Computed values

formula & symmetry & system & method & remark & result \\
\hline
ordered In$_{0.5}$Ga$_{0.5}$As & - & primary knock-on indium atom, ZB with CuAu ordering, 4 As nearest neighbours, 144-atom cell, 0 K, PKA direction [-0.48 -0.73 1], 14° off the nearest-neighbour bond, straight-line miss distance 0.6 Å at the As atom 2.5 Å ahead, single run at 10.9 eV & r2SCAN molecular dynamics & - & PKA displacement at t = 76.12 fs 1.45 Å; PKA displacement at t = 113.61 fs 1.75 Å; PKA displacement at t = 166.11 fs 1.99 Å; PKA displacement at t = 248.61 fs 1.85 Å; PKA displacement at t = 376.11 fs 1.56 Å; PKA displacement at t = 556.11 fs 0.91 Å \\
AlN & P6$_{3}$mc & primary knock-on aluminum atom, wurtzite lattice, 4 N nearest neighbours, simulation cell of 192 atoms at 0 K, initial velocity at roughly 3° to [10-10] and 59° to the direction towards a bonded neighbour, along a line passing 0.5 Å from the N atom 3.6 Å in front, a single 97.2 eV recoil event & r2SCAN molecular dynamics & - & PKA displacement at t = 35.63 fs 4.59 Å; PKA displacement at t = 54.58 fs 4.68 Å; PKA displacement at t = 82.19 fs 4.55 Å; PKA displacement at t = 122.27 fs 4.43 Å; PKA displacement at t = 179.98 fs 4.93 Å; PKA displacement at t = 270.8 fs 4.89 Å \\
AlF$_{3}$ & - & primary knock-on aluminum atom, α-AlF$_{3}$, 6 F neighbours, 176-atom supercell at 0 K, PKA direction [1 -0.14 -0.86 -0.18], 22° from the closest bond direction, impact parameter 0.5 Å with the F atom 4.1 Å ahead, single trajectory at E$_{PKA}$ = 56.3 eV & r2SCAN molecular dynamics & - & PKA displacement at t = 35.99 fs 3.85 Å; PKA displacement at t = 54.38 fs 4.23 Å; PKA displacement at t = 81.07 fs 3.98 Å; PKA displacement at t = 122.58 fs 4.07 Å; PKA displacement at t = 181.69 fs 3.02 Å; PKA displacement at t = 271.8 fs 2.53 Å \\
InP & F-43m & primary knock-on indium atom, one simulation of a primary knock-on atom with 4 bonds to phosphorus, 0 K cell of 144 atoms, launched with 11.9 eV roughly 3° off [111] and 3° from head-on toward a bonded neighbor, launch line passing 0.1 Å from the phosphorus atom 2.5 Å ahead & r2SCAN molecular dynamics & - & PKA displacement at t = 73.28 fs 1.80 Å; PKA displacement at t = 114.93 fs 2.27 Å; PKA displacement at t = 167.11 fs 2.70 Å; PKA displacement at t = 250.59 fs 3.27 Å; PKA displacement at t = 375.81 fs 3.79 Å; PKA displacement at t = 558.42 fs 3.73 Å \\
GaN & P6$_{3}$mc & primary knock-on gallium atom, wz, primary knock-on atom with 4 N neighbours, 192 atoms, T = 0 K, launched along [0.78 0.11 -0.89 -1], 52° off a bond, passing 1.1 Å from the Ga atom 4.4 Å downrange, one run at E$_{PKA}$ = 29.7 eV & r2SCAN molecular dynamics & - & PKA displacement at t = 6.21 fs 0.55 Å; PKA displacement at t = 8.72 fs 0.77 Å; PKA displacement at t = 11.29 fs 0.98 Å; PKA displacement at t = 18.11 fs 1.51 Å; PKA displacement at t = 25.56 fs 2.03 Å; PKA displacement at t = 39.34 fs 2.85 Å \\
HfO$_{2}$ & - & primary knock-on oxygen atom, baddeleyite-type monoclinic phase with a < b < c and β = 99°, 192-atom cell, T = 0 K, one run, primary knock-on atom bonded to 4 Hf, launched with 42.8 eV at ~3° off [100] and 61° from head-on with a bonded neighbour, aimed to miss the O atom 2.8 Å ahead by 1.1 Å & r2SCAN molecular dynamics & - & PKA displacement at t = 2.48 fs 0.56 Å; PKA displacement at t = 3.97 fs 0.89 Å; PKA displacement at t = 5.49 fs 1.22 Å; PKA displacement at t = 8.14 fs 1.75 Å; PKA displacement at t = 12.19 fs 2.51 Å; PKA displacement at t = 18.66 fs 3.52 Å \\
InGaZnO4 & - & recoiling O atom, layered, Ga/Zn-ordered structure, axes b < a < c, bonded to 3 In and 1 Zn, 182-atom cell at 0 K, kicked about 3° off [001], 60° from pointing at a bonded neighbour, on a line that passes 1.7 Å from the Zn atom 4.1 Å ahead, one trajectory after a recoil of 14.3 eV & r2SCAN molecular dynamics & may be off, as a trajectory didn't conserve energy well & PKA displacement at t = 2.57 fs 0.33 Å; PKA displacement at t = 4.29 fs 0.55 Å; PKA displacement at t = 6.03 fs 0.76 Å; PKA displacement at t = 8.78 fs 1.07 Å; PKA displacement at t = 12.82 fs 1.47 Å; PKA displacement at t = 18.65 fs 1.96 Å \\
GaP & F-43m & primary knock-on phosphorus atom, one simulation of a primary knock-on atom with 4 bonds to gallium, 0 K cell of 144 atoms, launched with 11.9 eV roughly 3° off [111] and 68° from head-on toward a bonded neighbor, launch line passing 2.0 Å from the gallium atom 4.0 Å ahead & r2SCAN molecular dynamics & - & PKA displacement at t = 38.09 fs 2.54 Å; PKA displacement at t = 57.17 fs 3.07 Å; PKA displacement at t = 87.17 fs 3.71 Å; PKA displacement at t = 128.91 fs 4.12 Å; PKA displacement at t = 196.74 fs 4.27 Å; PKA displacement at t = 290.66 fs 4.98 Å \\
Sb$_{2}$Te$_{3}$ & - & primary knock-on tellurium atom, tetradymite, 140-atom cell, T = 0 K, lattice relaxed with r2SCAN+rVV10, knock-on atom with 3 Sb neighbours, direction about 3° from pointing straight away from one of them, 86° from pointing straight at a bonded neighbour, 122° to the c axis, 1.2 Å miss distance from the Te atom 3.7 Å ahead, one MD trajectory, recoil energy 11.9 eV & r2SCAN molecular dynamics & - & PKA displacement at t = 78.66 fs 2.54 Å; PKA displacement at t = 121.04 fs 3.04 Å; PKA displacement at t = 180.47 fs 3.51 Å; PKA displacement at t = 262.97 fs 3.98 Å; PKA displacement at t = 397.97 fs 3.89 Å; PKA displacement at t = 592.97 fs 3.36 Å \\
AlAs & F-43m & primary knock-on aluminum atom, 10.9 eV PKA bonded to 4 As, 144-atom supercell, 0 K, recoil along [0.27 -0.77 1], 48° from the direction to a bonded neighbor, impact parameter 1.0 Å relative to the Al atom 3.9 Å ahead, single trajectory & r2SCAN molecular dynamics & - & PKA displacement at t = 35.69 fs 2.49 Å; PKA displacement at t = 55.44 fs 3.28 Å; PKA displacement at t = 83.64 fs 3.93 Å; PKA displacement at t = 122.59 fs 4.65 Å; PKA displacement at t = 181.03 fs 4.88 Å; PKA displacement at t = 273.56 fs 5.05 Å \\